Simulation summary

crystal & symmetry & functional & result \\
\hline
Na6OTe2 & P-3m1 & r2SCAN & formation enthalpy -1.18 eV atom⁻¹ \\
CaCO2(BF4)F & C2221 & HSE06 & calculated lowest direct bandgap 7.07 eV \\